{"formula": "α-quartz silicon(IV) oxide", "sg": "P3₂21", "case": "point defect Cuᵢ, charge-state-specific ground-state geometry", "xc": "HSE06", "remark": "a doubtful state; not checked against measurements", "relaxation volume of the defect with charge -1, electron chemical potential at the VBM [Å3]": 41.0, "trace of the relaxation volume tensor for q = -1, E_F at the CBM [Å3]": 24.1, "rate of change of the formation energy with equibiaxial tensile strain in (001), charge -1, Fermi level at the top of the valence band [meV/%]": -228, "dE_f/dε for uniaxial stress ∥ [100] (ε > 0 in tension, q = -1, E_F = E_VBM, min. over orientations) [meV/%]": -113, "formation energy change per unit tensile strain under [100] uniaxial stress, highest value over orientations, q = -1, E_F at the valence band maximum [meV/%]": -107}
{"formula": "gaseous WCl5(OMe2)", "case": "name: pentachloro(dimethyl ether)tungsten", "xc": "binary-encounter-Bethe (BEB) theory on Hartree-Fock orbitals with an ωB97M-V threshold", "remark": "not checked against measurements; its ionization threshold is unsure; Hartree-Fock's electronic state may differ from DFT's", "peak total electron-impact ionisation cross-section [Å²]": 25.7, "electron energy at the ionization cross section maximum [eV]": 76}
{"formula": "clean Ge(100)-p(2×2) surface with asymmetric dimers", "case": "F atom (in F2N; bonded to N; one of 2 alike) of reacted NF3 (split into F2N (on Ge) and F (on Ge)), at a coverage of 0.78/nm²", "xc": "r2SCAN+rVV10", "remark": "other products may be lower", "F-N bond distance [Å]": 1.43, "perpendicular height above the outermost heavy atom of the adsorbate-free substrate [Å]": 1.1}
{"formula": "gas-phase dissociation GaMe(hfac)⁺ → Ga(hfac) + CH3⁺", "case": "hfac: hexafluoroacetylacetonato", "xc": "ωB97M-V//ωB97X-D3(BJ)", "remark": "not checked against measurements", "D(0 K) [eV]": 4.39}